Computed values

amorphous gallium zinc oxide with an atomic Ga:Zn ratio of 5:1, O atom (bonded to 3 Ga; to 4 Ga without the defect; 2.05 Å from the defect) at an O vacancy (charge +2; the missing O was bonded to 3 Ga; nearest metals Ga at 2.3 Å, Ga at 2.3 Å, Ga at 2.6 Å, Ga at 2.8 Å and Ga at 3.5 Å) by HSE06 on r²SCAN geometries (remark: such values missed their lab check; a learned potential made the glass) → oxygen-17 quadrupolar coupling C_Q 4.44 MHz
a-InGaZnO (In:Ga:Zn = 2:1:1), O atom (bonded to 1 In, 1 Ga and 1 Zn; to 2 In and 1 Zn without the defect; 2.56 Å from the defect) at an O vacancy holding one H (charge -1; as H on metal; the missing O was bonded to 3 In and 1 Zn; nearest metals Zn at 1.9 Å, In at 2.2 Å, In at 2.2 Å, In at 2.8 Å and Zn at 3.5 Å) by LAK on r²SCAN geometries (remark: such values missed their lab check; a learned potential made the glass; it may ionize in a larger cell; metals trap two of the electrons, and in HSE06 such forms are almost never as stable as charge +1; the sign means little, as η is near 1) → oxygen-17 quadrupolar coupling C_Q -2.10 MHz
low-density a-InGaZnO4 model with ρ = 5.24 g·cm⁻³, O atom (bonded to 1 In, 1 Ga and 1 Zn at 1.81 to 2.04 Å), melt-quench model no. 5, without defects by r²SCAN with semicore states (remark: such values missed their lab check; a learned potential made the glass) → oxygen-17 quadrupolar coupling C_Q 5.44 MHz
a-InGaZnO (In:Ga:Zn = 4:2:3), O atom (bonded to 2 In and 1 Ga; 3.39 Å from the defect) at an O vacancy (charge 0; the missing O was bonded to 1 In and 2 Ga; nearest metals Ga at 1.5 Å, In at 1.7 Å, Ga at 2.9 Å, In at 3.0 Å and Zn at 3.2 Å) by r²SCAN (remark: such values missed their lab check; a learned potential made the glass) → oxygen-17 quadrupolar coupling C_Q 4.42 MHz, electric-field-gradient (EFG) asymmetry η 0.55
a-InGaZnO (In:Ga:Zn = 1:1:4), O atom (bonded to 1 Ga and 3 Zn at 1.78 to 2.38 Å), melt-quench model no. 3, without defects by r²SCAN with semicore states (remark: such values missed their lab check; a learned potential made the glass) → oxygen-17 quadrupolar coupling C_Q -4.48 MHz
a-InGaZnO (In:Ga:Zn = 1:3:2), O atom (bonded to 1 In and 2 Ga; 3.95 Å from the defect) at interstitial H (charge +1; as a hydroxyl; nearest metals Ga at 2.5 Å, Ga at 2.6 Å, In at 2.9 Å, In at 3.3 Å and Zn at 3.5 Å) by r²SCAN (remark: such values missed their lab check; a learned potential made the glass) → oxygen-17 quadrupolar coupling C_Q 5.08 MHz, electric-field-gradient (EFG) asymmetry η 0.63
amorphous indium gallium oxide with an atomic In:Ga ratio of 1:1, O atom (bonded to 2 In and 1 Ga at 1.80 to 2.19 Å), melt-quench model no. 3, without defects by r²SCAN with semicore states (remark: such values missed their lab check; a learned potential made the glass) → oxygen-17 quadrupolar coupling C_Q 5.06 MHz
a-InGaZnO (In:Ga:Zn = 3:1:1), O atom (bonded to 2 In and 1 Zn at 1.91 to 2.03 Å), melt-quench model no. 1, without defects by r²SCAN with semicore states (remark: such values missed their lab check; a learned potential made the glass) → oxygen-17 quadrupolar coupling C_Q 4.04 MHz